the CH3OH* → CH2OH* + H* step on the (10-15) facet of Ru precovered with 1.2 DMPD per nm² (1.69 nm² cell, dmpd: 2,4-dimethylpentadienyl) was studied in RPBE//rev-vdW-DF2 (remark: the clean surface's cell may differ in width), where its transition-state energy relative to that on the clean surface, both referenced to the gas phase equals 0.16 eV.

the reaction MoOF4* → MoOF3* + F* on Mo(110) precovered with 7.1 CH3 per nm² (1.12 nm² cell) was studied in optB88-vdW//rev-vdW-DF2 (remark: the same calculation in rev-vdW-DF2 missed its lab check on clean surfaces' barriers; the barrier may be too high, as the path starts above the reactants' lowest state; the layer rearranges into a higher form than its reference, and a lower one may exist), where its transition-state energy relative to that on the clean surface, both referenced to the gas phase equals 2.03 eV.